{"formula": "orthorhombic NiFeBaP2", "sg": "Imm2", "case": "Eu atom occupying a Ba lattice site, 1-in-6 replacement", "xc": "DFT-HSE06", "density of states N(E) averaged over approximately EF ± 0.4 eV [states/eV per atom]": 0.356, "degree of spin polarisation around EF [%]": 2.03, "M_tot per cell [μB]": 5.902, "largest single-site spin moment (m_max) [μB]": 6.948}
{"formula": "pyrite-type GeN2", "sg": "Pa-3", "case": "P substituting for N, 1 in 16", "xc": "evGW0@r²SCAN", "calculated largest energy gap near the Fermi level [eV]": 2.876, "calculated electronic gap between occupied and empty levels [eV]": 2.876}
{"formula": "Ga3Al2P4Sb", "sg": "Imm2", "case": "(010) surface, 4.0 Å film", "xc": "DFT-HSE06", "remark": "doubtful: it includes the strain energy of another functional's geometry", "surface energy per unit area [J/m^2]": 0.62}
{"formula": "TiNb2Ga2", "sg": "P4/mbm", "case": "(101) surface, 12.4 Å film", "xc": "mBEEF", "vacuum work function [eV]": 4.01}